Computed values

Crystal; Space group; Case; Theory; Seebeck coefficient at 600 K (doping 1e+18 per cm³) [μV/K]; Seebeck coefficient at 600 K (doping 1e+19 per cm³) [μV/K]; Seebeck coefficient at 600 K (doping 1e+20 per cm³) [μV/K]; Seebeck coefficient at 600 K (doping 1e+21 per cm³) [μV/K]
calcium stannate (CaSnO3); No. 74; hole transport; r2SCAN + spin-orbit coupling; 783; 585; 389; 211